Computed values

vdW-DF predicts that HfZrO4 (P-4m2) (at 3 GPa) has a frequency of the lowest Γ-point optical mode (negative values denote imaginary frequencies) of 55.69 cm^-1.